Simulation summary

r2SCAN meta-GGA predicts that a Zn atom (bonded to 4 O and 1 H; to 4 O without the defect; 1.94 Å from the defect) at an O vacancy holding one H (charge -1; as H on metal; the missing O was bonded to 1 In, 1 Ga and 2 Zn; nearest metals Zn at 1.6 Å, Zn at 1.9 Å, Ga at 2.2 Å, In at 2.6 Å and Ga at 3.0 Å) in a-InGaZnO4 cooled at a rate of 3 × 10¹² K/s (remark: such values missed their lab check; a learned potential made the glass; metals trap two of the electrons, and in HSE06 such forms are almost never as stable as charge +1) has a ⁶⁷Zn C_Q of 22.9 MHz and an electric field gradient asymmetry parameter of 0.66. r2SCAN meta-GGA gives a Zn atom (bonded to 4 O at 1.91 to 2.04 Å) in amorphous In-Ga-Zn oxide (In:Ga:Zn = 1:1:2) (defect-free, quenched sample 5) (remark: such values missed their lab check; a learned potential made the glass) a ⁶⁷Zn C_Q of -13.0 MHz and an electric field gradient asymmetry parameter of 0.25.